With HSE06, we obtain for a C dangling bond (backed by three Si) with added H near the interface of SiO2 on the polar faces of 4H-SiC (model 3) (0.9 Å into the 4H-SiC from interface 2, the C face, (000-1), of 4H-SiC against SiO2) (remark: one site in one model; a lower structure may be missing; this method missed its lab check) a binding energy (positive if bound) relative to interstitial H 5.0 Å into the 4H-SiC (Fermi level at the VBM of 4H-SiC) of 2.55 eV, a binding energy (positive if bound) relative to interstitial H 5.0 Å into the 4H-SiC (Fermi level at mid-gap of 4H-SiC) of 4.12 eV and a binding energy (positive if bound) relative to interstitial H 5.0 Å into the 4H-SiC (Fermi level at the CBM of 4H-SiC) of 1.81 eV.